Calculated properties

Crystal & Space group & Method & Bulk modulus B0 [GPa] \\
\hline
YHf2B6 & P6/mmm & r2SCAN meta-GGA & 224 \\
Ba₄BiS₂ & Cmcm, No. 63 & r2SCAN+rVV10 & 33 \\
ScHfRhPt & F-43m & r2SCAN meta-GGA & 170 \\
V3Zn & Cmmm & r2SCAN meta-GGA & 124 \\
Y₃Mg₃CuAgZn & P-6, No. 174 & r2SCAN meta-GGA & 61 \\
LaY₅Cu₄ & P4/mmm, No. 123 & r2SCAN meta-GGA & 57 \\
Mg₂InSn₃ & P4/mmm, No. 123 & r2SCAN meta-GGA & 46 \\
Ba(OH)2 & P21/c & r2SCAN meta-GGA & 48 \\
Na₃Pt₄Ge₄ & I-43m, No. 217 & r2SCAN meta-GGA & 97 \\
CaPtGe & Imm2, No. 44 & r2SCAN meta-GGA & 95 \\
CoNi₃ & Pmmn, No. 59 & r2SCAN meta-GGA & 222 \\
Ta₂Mn₃Co & R-3m, No. 166 & r2SCAN meta-GGA & 186 \\
La₆BiSb₂Se₃ & C2/m, No. 12 & r2SCAN+rVV10 & 64 \\
HfNiRhPd & Pmmm, No. 47 & r2SCAN meta-GGA & 206 \\
Mg₄AuIn₂ & I4/mmm, No. 139 & r2SCAN meta-GGA & 53 \\
TaCoB₄ & P6/mmm, No. 191 & r2SCAN meta-GGA & 298 \\